When monoclinic HfZrMoO6 (space group #8) is calculated with MS0 (remark: doubtful: it includes the strain energy of another functional's geometry), the formation energy referenced to the C2/m phases of Zr2MoO6 and Hf2MoO6 is 0.626 meV per atom.